With PBEsol on HSE06+D3(BJ) geometries, we obtain for an O vacancy (charge 0; 5.2 Å into the amorphous HfO2 from the interface; nearest its centre are Hf at 2.0 Å, Hf at 2.1 Å and Hf at 2.2 Å) in a stack of single-layer WS2 with an amorphous HfO2 overlayer (remark: atoms' shifts narrowly missed their lab check; one small model of the interface) an initial-state O 1s core-electron binding energy shift (ΔCEBE) induced by the defect on one atom lying 2.6 Å from its centre, the lower in value of 2 classes at that radius of 0.09 eV, a defect-induced initial-state O 1s binding-energy shift for one atom 2.6 Å from the defect center (higher-valued of 2 site types at that distance) of 0.15 eV, a defect-induced O 1s core-level binding-energy shift without final-state effects, for an individual atom 2.7 Å from the defect centre of 0.06 eV, a defect-induced O 1s core-level binding-energy shift without final-state effects, for an individual atom 2.8 Å from the defect centre of 0.07 eV, a defect-induced O 1s core-level binding-energy shift without final-state effects, for an individual atom 3.2 Å from the defect centre of 0.01 eV and a defect-induced O 1s core-level binding-energy shift without final-state effects, for an individual atom 3.3 Å from the defect centre of -0.08 eV.
Calculations on gaseous ReMe (name: methylrhenium) with binary-encounter-Bethe (BEB) theory on G0W0 levels//ωB97X-D3(BJ) (remark: not checked against measurements) yield a maximum total electron ionization cross section σ_max of 10.9 Å² and an electron ionization (EI) cross-section peak energy of 60 eV.
With HISS, we obtain for the point defect Al_B in h-boron nitride in P63/mmc, #194 (net magnetization 1 μB (q = -1), 0 μB (q = -2)) (remark: one charge is never the lowest (negative U); such barriers missed their lab check, and real ones can be far lower) an Eb,n (classical, CC diagram, q = -1 before capture) of 0.10 eV and a Marcus activation energy for electron capture by the defect in charge state -1 of 0.09 eV.
With transition-state theory on rev-vdW-DF2//r2SCAN+rVV10, we obtain for the reaction Bi (second layer) + Si (top layer) → Bi (top layer) + Si (second layer) (direct exchange between the top two layers; the two bonded atoms swap places directly, with no adatom or vacancy to help) on clean Si(001)-2×1, strained by +3.0% in its plane (2.51 nm² cell) (remark: not checked against measurements; a bare dimer is flat rather than buckled in some state; its electronic state is in doubt; on this stretched face a flat dimer may be lower) a log10(k/s⁻¹) from an intermediate at 400 °C of 8.6, a log10(k/s⁻¹) from an intermediate at 600 °C of 9.6, a log10(k/s⁻¹) from an intermediate at 800 °C of 10.3 and a log10(k/s⁻¹) from an intermediate at 1000 °C of 10.7.
With ωB97M-V with measured sublimation enthalpies, we obtain for the reaction Ru(tmm)(CO)3(g) + 13/3 O2(g) → Ru(s) + 4 CO2(g) + 3 CO(g) + 7/3 H2(g) + 2/3 H2O(g) (tmm: trimethylenemethane) (remark: this method missed its lab check) a reaction enthalpy at 298 K of -17.41 eV.
Calculations on Sc on Hf's site next to a vacancy of O in monoclinic HfO2 in P21/c (on the O site with 3 Hf neighbours at a mean 2.08 Å, net spin 0 μB at charge +1 and 1 μB at charge 0, in a metastable form at charge 0) with DFT-r2SCAN (remark: this method missed its lab check) yield a (+/0) CTL above the VBM of 3.27 eV and a (+/0) CTL below the CBM of 1.31 eV.
Calculations on the gas-phase protolysis PtF6 + H2O2 → Pt(OOH)F5 + HF with transition-state theory with Eckart tunneling on CCSD(T)//ωB97X-D3(BJ) (remark: the same calculation in ωB97M-V missed its lab check on rates; in ωB97M-V at 300 °C it's limited by collisions, so only an upper bound; overstated, as the saddle lies below the reactants; strong spin-orbit coupling is left out; its basis overbinds saddles with such heavy atoms, so the barrier is probably too low) yield a log10(k∞/cm³ molecule⁻¹ s⁻¹) at 100 °C of -9.4, a log10(k∞/cm³ molecule⁻¹ s⁻¹) at 200 °C of -9.3, a log10(k∞/cm³ molecule⁻¹ s⁻¹) at 300 °C of -9.3 and a log10(k∞/cm³ molecule⁻¹ s⁻¹) at 400 °C of -9.3.
With B2GP-PLYP-D3(BJ)//ωB97X-D3(BJ), we obtain for the gas-phase ion-pair formation e⁻ + Y(OEt)3 → Y(OEt)2⁺ + OEt⁻ + e⁻ (remark: not checked against measurements) a reaction threshold energy from thermochemistry at 0 K of 8.50 eV.
With DFT-r2SCAN, we obtain for the N_O-Ga_In complex in c-diindium trioxide (ground-state configuration in each charge state) (remark: not checked against measurements) a min eig(Pij), elastic dipole tensor, q = -1, EF − E_VBM = 0 (positive for expansion) of -6.4 eV, an elastic dipole P_mid (intermediate eigenvalue, positive for outward expansion of the crystal), charge -1, EF = VBM of -5.5 eV and an elastic dipole tensor, max. principal value (q = -1, EF at VBM, > 0 for expansion) of -4.4 eV.
With DFT-r2SCAN, we obtain for an O atom (bonded to 3 In; 3.90 Å from the defect) at interstitial H (charge +1; as a hydroxyl; nearest metals Zn at 2.5 Å, Zn at 2.5 Å, In at 2.7 Å, In at 3.0 Å and In at 3.0 Å) in a-In-Zn-O (cation ratio In:Zn = 1:1) (remark: not checked against measurements; a learned potential made the glass; without the cell's charged background, about 0.2 eV higher per unit of positive charge; with the core hole its sign may differ) an initial-state chemical shift of the O 1s binding energy from its mean in the defect-free film of 0.17 eV and an O 1s binding energy shift without final-state effects, relative to the same atom in the absence of the defect of -0.03 eV.
With r2SCAN on HSE06 geometries, we obtain for Ga on As's site next to Ga on As's site in zinc-blende GaAs in F-43m (charge 0, spin 1, about Cs symmetry, nucleus: As with 4 Ga at 2.45 to 2.47 Å, 3.98 Å from the atom with the most spin) (remark: the ground state is unsure) an arsenic-75 quadrupolar coupling constant CQ of -5.63 MHz and a spin-up minus spin-down electron count in the atom's Voronoi cell of 0.052 electrons.
Calculations on interstitial C near the interface of Al2O3 on 4H-SiC(0001) (4.0 Å into the amorphous Al2O3 from interface 2, the C face, (000-1), of 4H-SiC against Al2O3, bonded to 1 Al + 2 O at charge +2, bonded to 5 Al at charge -4) with DFT-HSE06 (remark: one site in one model; a metastable level; includes a wider rearrangement of the stack; not converged with the cell's size; this method missed its lab check; includes rebonding) yield an optical transition level for charge +1 → 0 above EV of 4H-SiC of 3.15 eV, an E_rel (q: +1 → 0, after the vertical transition) of 2.55 eV and an offset ΔQ of the potential energy minima in the configuration coordinate diagram, +1/0 of 16.3 amu^½ Å.
With HSE06 on r2SCAN geometries, we obtain for an O atom (bonded to 2 In and 1 Zn; 3.47 Å from the defect) at interstitial H (charge +1; as a hydroxyl; nearest metals Zn at 2.3 Å, Ga at 2.6 Å, In at 2.6 Å, In at 2.7 Å and Ga at 2.9 Å) in amorphous In-Ga-Zn oxide (In:Ga:Zn = 2:3:1) (remark: such values missed their lab check; a learned potential made the glass) a ¹⁷O quadrupolar coupling constant C_Q of -2.55 MHz.
Calculations on an isolated slab with 10 metal-atom layers built from bulk ferroelectric Pca21 Hf0.5Zr0.5O2 in the (111) orientation (clean slab, c as the polar axis, Hf layers alternating with Zr layers) with one-shot HSE06 on r2SCAN+rVV10 orbitals and geometries (remark: not checked against measurements; the k-mesh can miss a band edge) yield an electron affinity of the P+ face measured from the bulk EC of 0.29 eV and an electron affinity χ of the negatively poled surface, referenced to the bulk conduction band minimum of 4.26 eV.
Calculations on a twofold-coordinated N with a dangling bond (bonded to two Si) near the Si4O5N2/Si(001) interface (3.7 Å into the amorphous Si4O5N2 from interface 2, total charge +1, reaction: N-H → bare N + H on a nearby anion) with HISS (remark: one path at one site in one model; a carrier stays in the bands, so the reacting atoms have another charge; not checked against measurements) yield a forward activation energy of 3.16 eV.
With PBEsol on r2SCAN geometries, we obtain for Ca on Si's site in TiSi2 in Cmcm (the lowest of the inequivalent sites) (remark: not checked against measurements) a dissolution energy of Ca with elemental bulk Ca and Si as reference states of 2.75 eV.
Calculations on the point defect Be_Rh in RhSi (rhodium monosilicide) in Pnma, #62 with PBEsol on r2SCAN geometries (remark: not checked against measurements) yield a dissolution energy of Be with elemental bulk Be and Rh as reference states of 2.20 eV.
With ωB97M-V//r2SCAN+rVV10, we obtain for the ligand transfer F* + HCOOH → HCOO* + HF, which hands HCOO to a top Al atom (originally bonded to 2 O and 2 F) on am-Al2O3 with 7.2 F per nm² of surface (A = 1.11 nm² per surface cell) (remark: not checked against measurements; one patch of a glass that a learned potential made; the ligand ends on another atom; the surface is metastable, as it has a lower form) an E(separated products) − E(most strongly bound state found) of 1.16 eV.
With DFT-r2SCAN, we obtain for vanadium at the yttrium position in cubic yttrium sesquioxide (Y site surrounded by 6 O atoms averaging 2.28 Å away, m_tot(q = +1) = 1 μB, m_tot(q = 0) = 2 μB) (remark: such values missed their lab check) a lattice relaxation energy in charge state +1, starting from the relaxed structure of charge state 0 of 1.04 eV, a HR factor, q = +1, starting at the q = 0 geometry of 17, an accepting-mode phonon energy ħΩ for charge state +1, along the +1/0 configuration coordinate of 56 meV, a lattice relaxation energy in charge state 0, starting from the relaxed structure of charge state +1 of 1.09 eV, a HR factor, q = 0, starting at the q = +1 geometry of 19 and an accepting-mode phonon energy ħΩ for charge state 0, along the +1/0 configuration coordinate of 52 meV.
Calculations on the Cu_i-C_O complex in alpha-quartz silicon(IV) oxide (net magnetization 2 μB (q = +1), 1 μB (q = 0)) with DD-r2SCAN (remark: the spin is unsure; such values missed their lab check) yield a lattice relaxation energy in charge state +1, starting from the relaxed structure of charge state 0 of 1.11 eV and a lattice relaxation energy in charge state 0, starting from the relaxed structure of charge state +1 of 1.46 eV.
With DD-r2SCAN, we obtain for the V_In-Se_P complex in zinc-blende indium monophosphide in F-43m, #216 (ground-state configuration in each charge state) (remark: the spin is unsure) a (0/-) CTL above the VBM of 0.46 eV, a ∂(ε(0/-1) − E_VBM)/∂P of -38 meV/GPa and a rate of change with pressure of EC − ET for the (0/-1) level of 126 meV/GPa.
Calculations on Zn on C's site in C in Fd-3m (charge 0, spin 1, about C2v symmetry, nucleus: C with 4 C at 1.49 to 1.56 Å, 1.49 Å from the atom with the most spin, mean of 4 alike) with DFT-HSE06 yield an A_iso(¹³C) of -7.80 MHz, a dipolar part of the ¹³C hyperfine interaction, (A∥ − A_iso)/2 of 1.14 MHz, a spin-up minus spin-down electron count in the atom's Voronoi cell of 0.006 electrons, a PAW-sphere s spin population of the atom of -0.002 electrons and a site-projected net spin of p character (PAW sphere) of -0.003 electrons.
With DFT-PBEsol, we obtain for an isolated Cu adatom on Pt(111) under 3% biaxial tensile strain (remark: the same calculation in r2SCAN+rVV10 missed its lab check on metal adatoms) an adsorption energy relative to the free atom (negative = bound) of -3.747 eV.
With BEEF-vdW on rev-vdW-DF2 geometries, we obtain for an ordered monolayer of the carboxylic acid C8H8O2 (R-COOH → RCOO* + ½ H2, R = benzyl) on bare (111)-oriented gold surface (coverage 3.92 molecules nm⁻², 2 per surface cell) (remark: not checked against measurements; without the herringbone reconstruction) an average reaction energy per adsorbate (uncoated surface and gas as reference, negative = favourable) of 0.37 eV and a bare-substrate work function of 5.39 eV.
With rev-vdW-DF2, we obtain for the reaction SiCl4* → SiCl3* + Cl* on Si-terminated PtSi(011) (axes b < a < c) precovered with 5.1 Cl per nm² (lateral cell area: 1.58 nm²) (remark: not checked against measurements; the surface itself rearranges; the layer rearranges into a higher form than its reference, and a lower one may exist) a ΔE_rxn (species adsorbed separately) of 1.21 eV.
Calculations on interstitial O near the a-SiO2/a-InGaZnO4 interface in structure model 2 (on the a-InGaZnO4 side, 5.2 Å from interface 2, bonds: 1 O at charge +2, 1 Si and 2 Zn at charge -2) with TASK (remark: one site in one model; the defect moves or rebonds away from this site; its depth differs with its charge; the same calculation in HSE06 missed its lab check) yield a defect effective U parameter centered on charge state +1 of 0.24 eV, a defect effective U parameter centered on charge state 0 of 0.07 eV and a defect effective U parameter centered on charge state -1 of 0.06 eV.
Calculations on gas-phase ligand exchange between TaI5 and Al(N(CH3)2)3 to form Ta(N(CH3)2)I4 and Al(N(CH3)2)2I with PW6B95-D3(BJ)//ωB97X-D3(BJ) (remark: not checked against measurements; one step's saddle wasn't found in DFT) yield a ΔHTS (298 K, singlet, step 2 of 2, vs. separated reactants) of -86.5 kJ/mol.
With r2SCAN + Kubo-Greenwood on PBEsol geometries, we obtain for randomly distributed substitutional Zr on Ta sites in Ta (elemental tantalum) in Im-3m, #229 (concentration of 3.0 per 100 host sites, no thermal vibrations, isotropic average) (remark: spin-orbit coupling, which is left out, would probably raise it) a residual resistivity ρ0 of 3.0 μΩ cm and a specific residual resistivity of the defects ρ0/c of 1.0 μΩ cm per % of sites.
With RPBE, we obtain for V in Im-3m (in tension along [100], other stresses relaxed) (remark: past the first instability in r2SCAN) a true axial stress σt under 7.5% tensile strain of 10.1 GPa, a true axial stress σt under 10% tensile strain of 12.4 GPa, a true axial stress σt under 12.5% tensile strain of 14.5 GPa, a true axial stress σt under 15% tensile strain of 15.8 GPa, a true axial stress σt under 17.5% tensile strain of 16.2 GPa and a true axial stress σt under 18.8% tensile strain of 16.1 GPa.
Calculations on heavily cadmium-doped SiGe (F-43m, 1.5×10²¹ dopant atoms/cm³ on 6.25% of the germanium sites) (ordered alloy supercell, periodic charge-neutral doping, pristine r2SCAN lattice constants, SOC not included) with LAK on r2SCAN geometries (remark: not checked against measurements) yield a computed Eg (undoped host) of 1.112 eV.
Calculations on the 24 In atoms in amorphous In-Ga-Zn-O (In:Ga:Zn = 2:1:3) (quenched, defect-free, sample ID 3) with DFT-r2SCAN (remark: not checked against measurements; a learned potential made the glass) yield a std dev of initial-state ΔBE(In 1s) over atomic sites of 0.22 eV, an initial-state min(EB) − ⟨EB⟩ for In 1s of -0.38 eV and a highest In 1s binding energy shift from the atoms' average in the initial-state approximation of 0.56 eV.
With r2SCAN molecular dynamics, we obtain for the recoil ejection of Si from the surface of dimerized Si(100) (2×1) with a single Cl chemisorbed on every dimer atom (kick along the outward normal to Si, 4 Si-Si bonds to the surface, 3.15 Å below the highest atom, 1.18 nm² cell at 0 K, one trajectory at 13.44 eV recoil) a mag. moment on the Si (atomic spheres, 203.5 fs) of 0.57 Bohr magnetons.